diamond cubic Si (space group Fd-3m), Ge_Si–Vac_Si center, charge -1, spin 3/2, about C3v symmetry, nucleus: Si with 3 Si at 2.36 to 2.37 Å, with the most spin, mean of 3 alike; r2SCAN on HSE06 geometries (remark: the ground state is unsure); local spin population from Voronoi analysis: 0.447 electrons
3C-SiC, O_C–Vac_Si center, 3C polytype, charge -1, spin 1/2, about Cs symmetry, nucleus: Si with 4 C at 1.83 to 1.91 Å, 1.83 Å from the atom with the most spin, mean of 2 alike; DD-PBE0 on HSE06 geometries; local spin population from Voronoi analysis: 0.011 electrons
polar orthorhombic HfO2 (space group Pca2_1), C_O, charge -1, spin 1/2, on the O site with 4 Hf at a mean 2.18 Å, about C1 symmetry, nucleus: Hf with 6 O at 2.05 to 2.26 Å and 1 C at 2.13 Å, 2.13 Å from the atom with the most spin; HSE06 hybrid DFT (remark: the electron may be partly the host's own); local spin population from Voronoi analysis: 0.004 electrons; p contribution to the site's PAW-sphere spin magnetisation: 0.001 electrons